Simulation summary

crystal & symmetry & system & theory & remark & surface energy [J/m²] \\
\hline
(100)-oriented intermetallic Ga$_{2}$Sn$_{2}$Bi surface & P4/mbm & 8.6 Å slab & LDA & - & 0.52 \\
(100)-oriented intermetallic SrPd$_{2}$Au$_{4}$ surface & I4/mmm & 10.4 Å slab & HISS & doubtful: it includes the strain energy of another functional's geometry & 0.94 \\
(010)-oriented Cs$_{2}$Cd$_{2}$SPo$_{2}$ surface & C2/m & 4.7 Å slab & HISS & doubtful: it includes the strain energy of another functional's geometry & 0.25 \\
CaZnGa3 & I-4m2 & (100) surface, 6.2 Å film & LDA & doubtful: it includes the strain energy of another functional's geometry & 1.10 \\
(100)-oriented intermetallic PdAu$_{2}$Zn$_{6}$ surface & C2/m & 4.2 Å slab & r2SCAN & - & 1.19 \\
zirconium oxide Zr$_{2}$O & P4$_{2}$/mnm & (001)-oriented surface, 4.9 Å slab & HSE06 & doubtful: it includes the strain energy of another functional's geometry & 1.77 \\
lead cadmium sulfide Pb$_{4}$CdS$_{5}$ & Immm & (100)-oriented surface, 8.2 Å slab & HSE06 & doubtful: it includes the strain energy of another functional's geometry & 0.27 \\
(110)-oriented intermetallic MnFeAl surface & I4mm & 9.4 Å slab & HSE12 & doubtful: it includes the strain energy of another functional's geometry & 1.81 \\
MoNi2 & I4/mmm & (001) surface, 5.4 Å film & MACE-MPA-0 (machine-learned potential) & - & 2.34 \\
rhodium nickel telluride RhNi$_{2}$Te$_{6}$ & P$\bar{3}$1m & (11$\bar{2}$0)-oriented surface, 10.1 Å slab & r2SCAN+rVV10 & doubtful: it includes the strain energy of another functional's geometry & 0.78 \\
Pt4Pd5Ge4 & I4/m & (101) surface, 3.7 Å film & PBEsol & - & 1.51 \\
indium gallium aluminum sulfide InGa$_{2}$AlS$_{6}$ & C2/c & (001)-oriented surface, 12.4 Å slab & SCAN+rVV10 & doubtful: it includes the strain energy of another functional's geometry & 0.62 \\
(110)-oriented intermetallic Ir$_{2}$Ni$_{5}$Ga surface & Fmmm & 4.2 Å slab & r2SCAN & doubtful & 1.91 \\
Hf2In5 & P4/mbm & (100) surface, 5.1 Å film & PBEsol & - & 1.13 \\
(001)-oriented intermetallic Ti$_{3}$In surface & Pmmn & 10.5 Å slab & MACE-MPA-0 (machine-learned potential) & - & 1.41 \\
indium nickel oxide InNiO$_{3}$ & Pnma & (001)-oriented surface, 10.2 Å slab & HSE06 & doubtful: it includes the strain energy of another functional's geometry & 1.17 \\
lead titanium oxide PbTi$_{2}$O$_{5}$ & Pmmn & (100)-oriented surface, 3.7 Å slab & r2SCAN & - & 0.62 \\
(110)-oriented intermetallic PtAg$_{2}$Cu$_{3}$ surface & Pmmm & 4.4 Å slab & r2SCAN & - & 1.22 \\
strontium platinum tin arsenide SrPt$_{2}$SnAs & P2$_{1}$/m & (100)-oriented surface, 9.1 Å slab & HSE06 & doubtful: it includes the strain energy of another functional's geometry & 0.74 \\
(100)-oriented intermetallic YPt$_{2}$Cu surface & I4/mmm & 8.2 Å slab & r2SCAN & - & 1.61 \\
Ti3VCN3 & R3m & (11-20) surface, 4.4 Å film & HSEsol & doubtful: it includes the strain energy of another functional's geometry & 3.34 \\
(11$\bar{2}$0)-oriented intermetallic AuInBi surface & P3m1 & 4.7 Å slab & WC & doubtful: it includes the strain energy of another functional's geometry & 0.65 \\
(100)-oriented intermetallic Au$_{2}$CuSn$_{3}$ surface & C2/m & 13.0 Å slab & HSE06 & doubtful: it includes the strain energy of another functional's geometry & 0.82 \\
(100)-oriented intermetallic Pt$_{8}$Ni surface & I4/mmm & 16.5 Å slab & SevenNet-0 (machine-learned potential) & - & 1.81 \\